Computed values

Na3Ca3P2Sb [P-62m] | r2SCAN+D3(BJ) | E_f: -0.96 eV atom⁻¹
hexagonal LaSbAs [P-6m2, No. 187] | AM05 | E_f: -0.74 eV atom⁻¹
Sr4GeS5 [I4] | HSE06 | E_f: -1.88 eV atom⁻¹
monoclinic VWTa2C2 [Pm, No. 6] | LDA (remark: doubtful: it includes the strain energy of another functional's geometry) | E_f: -0.46 eV atom⁻¹